| compound | symmetry | case | method | remark | result |
|---|---|---|---|---|---|
| IGZO | P2/m | Mn(Ga) defect, Ga and Zn ordered in rows, charge 0, spin 2, about Cs symmetry, nucleus: In with 6 O at 2.15 to 2.27 Å, 3.66 Å from the atom with the most spin | hybrid DFT (HSE06) | the isotropic part lacks core polarization | smallest-magnitude principal component of the indium-115 hyperfine interaction 7.13 MHz; intermediate-magnitude principal value of the ¹¹⁵In hyperfine tensor 7.14 MHz; A(¹¹⁵In) principal value (largest in magnitude) 9.15 MHz |
| gaseous OCH3⁻ | - | singlet, anion of: methoxy radical | ωB97X-D3(BJ) | - | bond length r(C-H) 1.134 Å; carbon–oxygen distance 1.340 Å |
| amorphous In2O3 with an amorphous HfO2 overlayer | - | O atom (bonded to 2 In at 2.03 to 2.21 Å and 1 Hf at 2.04 Å; 1.0 Å into the amorphous In2O3 from the interface) in a stack | hybrid DFT (HSE06) | one small model of the interface | IAO partial charge on O in the ground state -0.80 e |
| a free-standing (011) film of 8 cation layers cut from polar orthorhombic (Pca21) HfO2 | - | polar axis c, with 1 HCl taken up on each face per 37 Å² cell | r²SCAN on r²SCAN+rVV10 geometries | not checked against measurements; it may have no barrier to the lower form; sensitive to the arrangement of H; only metastable | E_vac(P+ face) − E_vac(P− face) -2.32 eV |
| amorphous mixed oxide of indium, gallium and zinc in the atomic proportions 5:1:3 | - | In atom (bonded to 5 O; 2.90 Å from the defect) at interstitial H (charge -1; as a hydroxyl; nearest metals Zn at 2.4 Å, In at 2.6 Å, In at 2.7 Å, In at 2.7 Å and In at 2.8 Å) | DFT (r2SCAN) | such values missed their lab check, which had only other elements; a learned potential made the glass; it may ionize in a larger cell; metals trap two of the electrons, and in HSE06 such forms are almost never as stable as charge +1 | QCC C_Q for In-115 -199 MHz; η (EFG) 0.37 |
| GaAs (F-43m) with Ge on 3.7% of the Ga sites (8.1×10²⁰ cm⁻³) | - | periodic array of neutral dopants, at the undoped r2SCAN lattice, no spin-orbit coupling | HSE06 on r²SCAN geometries | not checked against measurements; the conduction band edge is ill-defined | conduction band edge shift ΔE_c on doping (lowest split level) -0.456 eV; CB-edge spectral weight in the lowest split level 43 %; doping-induced energy shift of the second level from the bottom of the split CB edge manifold 0.119 eV; spectral weight of the second-lowest level of the split conduction band edge 56 % |
| CHCHCH adsorbed on Al/Ni-terminated NiAl(110) | - | - | optB88-vdW//rev-vdW-DF2 | the same calculation in rev-vdW-DF2 missed its lab check | formation energy with CH4(g) and H2(g) as reference states 3.71 eV |
| reaction acac* → CH3C(CH)O* + CH3CO* on Cu(111) | - | acac: acetylacetonate | r²SCAN+rVV10//rev-vdW-DF2 | the same calculation in rev-vdW-DF2 missed its lab check | intrinsic activation energy of the surface step, from the adsorbed reactant 1.26 eV |
| thermal ALD of CoSi2 on Si-terminated CoSi2(111) from CoCp(CO)2, then SiH4, then H2 | - | doses: 10 Pa for 2 s then 100 Pa for 10 s then 100 Pa for 10 s, with 5 s purges | a mean-field microkinetic model on r²SCAN+rVV10//rev-vdW-DF2 (worse than guessing on published processes) | this model missed its lab check; growth from the precursor alone may be false; the model has no sink for the precursor's carbon, so any that stays limits growth; no sign that the precursor is stable | maximum deposition temperature within the ALD window, scanned from 50 to 400 °C 400 °C |
| Cl-terminated Ge(100)-(2×1), one Cl per dimer atom | - | etch step (*Ge)2GeCl2 + H(g) → (*Ge)GeHCl2 + *Ge• (H• breaking the Ge-Ge back bond; once the site has reacted with 1 Cl2), 1.28 nm² surface cell | rev-vdW-DF2//r²SCAN+rVV10 | not checked against measurements; includes the strain of a crowded layer; its electronic state is in doubt | product energy with respect to the separated reactants -2.07 eV; reaction energy ΔE = E(product) − E(separated reactants), most favorable site found -2.07 eV |
| DB_N (Si–N–Si site) in the vicinity of the SiO2-on-Si3N4 interface | - | distance from interface 2 into the amorphous Si3N4: 3.7 Å | TASK | one site in one model; shallow levels aren't counted; the defect moves or rebonds away from this site | stable charge state at the a-Si3N4 VBM 2 e; defect charge state with the Fermi level at the conduction band edge of amorphous Si3N4 -1 e |
| gas-phase dissociation Ga(C5Me5)Me⁺ → GaMe⁺ + C5Me5 | - | - | ωB97M-V//ωB97X-D3(BJ) | not checked against measurements | D(0 K) 4.00 eV |